Q: What does DFT (r2SCAN) give for Zr2NbSi in I-4?
A: The volume is 19.3 Å³/atom.